According to r2SCAN-D4//ωB97X-D3(BJ), the gas-phase dissociative electron attachment e⁻ + Ru(vtms)(CO)3 → Ru(CO)3⁻ + SiMe3(vinyl) (vtms: vinyltrimethylsilane) (remark: not checked against measurements) has a thermodynamic energy threshold E_thr at 0 K of -0.23 eV.
According to r2SCAN+rVV10, the reaction O-H* + O-Zr(NEtMe)3* → (O)2Zr(NEtMe)2* + HNEtMe (later ligand exchange; following O-H* + Zr(NEtMe)4 → O-Zr(NEtMe)3* + HNEtMe; the grafted Zr is bonded to one O and two OH of the surface) on hydroxylated α-Al2O3(0001), with 15.3 bridging OH per nm² (1.37 nm² cell) has a saddle-point distance R(H···N) of the bond formed in the reaction of 1.49 Å, a saddle-point distance R(O···H) of the bond broken in the reaction of 1.10 Å and a saddle-point distance R(Zr···N) of the bond broken in the reaction of 2.30 Å.